A surface O atom (bonded to H and 3 Zn; level with the adsorbate-free surface's top heavy atom) beside reacted HCOOH (split into CHO2 (on Zn) and H (on O)) on clean (10-10) surface of wurtzite ZnO (surface coverage 0.75 nm⁻²) was studied in HSE06 ΔSCF on r²SCAN+rVV10 geometries (remark: other products may be lower), where its O 1s core ionization energy (relative to the vacuum level of the surface with no adsorbate, calibrated using one experimental peak) equals 537.59 eV and its O 1s core-level shift with respect to the substrate line equals 2.22 eV. Within PBEsol ΔSCF on r²SCAN+rVV10 geometries, a surface O atom (bonded to Si, and to Y of the adsorbate; accepting an H bond from O; 0.3 Å below the adsorbate-free surface's top heavy atom) beside the adsorbed product of the step O-H* + YCp3 → O-Y(C5H5)2* + CpH on (101)-oriented α-cristobalite SiO2 with a single-silanol surface concentration of 4.9 × 10¹⁴ cm⁻² (surface coverage 0.61 nm⁻²) (remark: its lab check passed, but had no case like this; the product may have lower forms) is found to have an O 1s core ionization energy (relative to the vacuum level of the surface with no adsorbate, calibrated using one experimental peak) of 535.89 eV and an O 1s core-level shift with respect to the substrate line of -2.05 eV. Within PBEsol ΔSCF on r²SCAN+rVV10 geometries, a surface O atom (bonded to 2 Ga, and to C of the adsorbate; 0.9 Å above the adsorbate-free surface's top heavy atom) beside intact adsorbed HCOOH on bare (010)-oriented β-Ga2O3 surface (surface coverage 0.73 nm⁻²) (remark: its lab check passed, but had no case like this; the surface is metastable, as it has a lower form; at best metastable, as a reacted form is lower; a bond of the surface opens) is found to have an O 1s core ionization energy (relative to the vacuum level of the surface with no adsorbate, calibrated using one experimental peak) of 537.81 eV and an O 1s core-level shift with respect to the substrate line of 1.38 eV. An O atom (in CH3O; bonded to C, and to In of the surface) of the adsorbed product of the step MeOH → OMe* + H* (MeOH dissociates at a bond to H) on clean InP(110) (surface coverage 0.68 nm⁻²) was studied in r²SCAN ΔSCF on r²SCAN+rVV10 geometries (remark: its lab check passed, but had no case like this; the product may have lower forms), where its O 1s core ionization energy (relative to the vacuum level of the surface with no adsorbate, calibrated using one experimental peak) equals 534.54 eV. A surface O atom (bonded to H and Al, and to Al of the adsorbate; donating an H bond to O; level with the adsorbate-free surface's top heavy atom) beside intact adsorbed AlMe2Cl on AlN(10-10) surface with every topmost Al capped by one OH and every topmost N by one H (surface coverage 1.08 nm⁻²) was studied in HSE06 ΔSCF on r²SCAN+rVV10 geometries (remark: its lab check passed, but had no case like this; the surface is metastable, as it has a lower form), where its O 1s core ionization energy (relative to the vacuum level of the surface with no adsorbate, calibrated using one experimental peak) equals 537.17 eV. Within PBEsol ΔSCF on r²SCAN+rVV10 geometries, a surface O atom (bonded to H and Ta, and to Hf of the adsorbate; level with the adsorbate-free surface's top heavy atom) beside the adsorbed product of the step O-H* + O-Hf(NMe2)3* → (O)2Hf(NMe2)2* + HNMe2 (earlier: Hf(NMe2)4 binds at O-H and loses NMe2 as HNMe2) on a-Ta2O5 (4.7 OH/nm²) (surface coverage 0.79 nm⁻²) (remark: its lab check passed, but had no case like this; one small patch, and a learned potential made the glass; the surface is metastable, as it has a lower form; the product may have lower forms) is found to have an O 1s core ionization energy (relative to the vacuum level of the surface with no adsorbate, calibrated using one experimental peak) of 537.25 eV and an O 1s core-level shift with respect to the substrate line of 1.90 eV. Within r²SCAN ΔSCF on r²SCAN+rVV10 geometries, a surface O atom (bonded to 2 Hf, and to Al of the adsorbate; 0.1 Å above the adsorbate-free surface's top heavy atom; one of 2 alike) beside reacted AlMe2(OiPr) (split into C4H10AlO (on Hf and O) and CH3 (on Hf)) on bare monoclinic HfO2(001) (coverage 0.95 per nm²) (remark: its lab check passed, but had no case like this; the surface is metastable, as it has a lower form; other products may be lower) is found to have an O 1s core ionization energy (relative to the vacuum level of the surface with no adsorbate, calibrated using one experimental peak) of 536.11 eV, an O 1s core-level shift with respect to the substrate line of 0.07 eV, an O 1s initial-state shift vs. the substrate line of -0.25 eV and a final-state contribution to the O 1s core-level shift relative to the substrate peak of 0.32 eV. An O atom (bonded to C and Hf, and to Ti of the surface; one of 3 alike) of intact adsorbed Hf(OMe)4 on hydroxylated anatase TiO2(001), with 4.7 terminal OH per nm² (coverage 0.78 per nm²) was studied in PBEsol ΔSCF on r²SCAN+rVV10 geometries (remark: its lab check passed, but had no case like this; the real surface's full reconstruction is left out), where its O 1s core ionization energy (relative to the vacuum level of the surface with no adsorbate, calibrated using one experimental peak) equals 537.26 eV and its O 1s core-level shift with respect to the substrate line equals 1.57 eV. Within HSE06 ΔSCF on r²SCAN+rVV10 geometries, a surface O atom (bonded to H and 2 Al; donating an H bond to O; 0.2 Å below the adsorbate-free surface's top heavy atom) beside reacted MeOH (split into CH3O (on Al) and H (on O)) on clean a-Al2O3 slab (surface coverage 0.90 nm⁻²) (remark: one small patch, and a learned potential made the glass; other products may be lower) is found to have an O 1s core ionization energy (relative to the vacuum level of the surface with no adsorbate, calibrated using one experimental peak) of 537.60 eV and an O 1s core-level shift with respect to the substrate line of 0.77 eV. An O atom (in C4H10O2P; bonded to P, and to W of the surface; accepting an H bond from O) of reacted BuPO3H2 (split into C4H10O2P (on W) and OH (on W)) on adsorbate-free W(110) (surface coverage 0.67 nm⁻²) was studied in RPBE ΔSCF on r²SCAN+rVV10 geometries (remark: its lab check passed, but had no case like this; other products may be lower), where its O 1s core-level binding energy relative to E_F (calibrated against one experimental peak) equals 530.93 eV. Within HSE06 ΔSCF on r²SCAN+rVV10 geometries, an O atom (bonded to C, and to Mg of the surface; one of 2 alike) of intact adsorbed Mo(CO)6 on clean MgO(100) (surface coverage 0.71 nm⁻²) (remark: its lab check passed, but had no case like this; a bond of the surface opens) is found to have an O 1s core ionization energy (relative to the vacuum level of the surface with no adsorbate, calibrated using one experimental peak) of 537.44 eV and an O 1s core-level shift with respect to the substrate line of 3.74 eV. Within HSE06 ΔSCF on r²SCAN+rVV10 geometries, an O atom (in C9H21O3Ti; bonded to C and Ti, and to Zr of the surface; one of 2 alike) of reacted Ti(OiPr)4 (split into C9H21O3Ti (on O and Zr) and C3H7O (on Zr)) on bare m-ZrO2(-111) surface (surface coverage 0.56 nm⁻²) (remark: its lab check passed, but had no case like this; other products may be lower) is found to have an O 1s core ionization energy (relative to the vacuum level of the surface with no adsorbate, calibrated using one experimental peak) of 536.73 eV and an O 1s core-level shift with respect to the substrate line of 1.55 eV.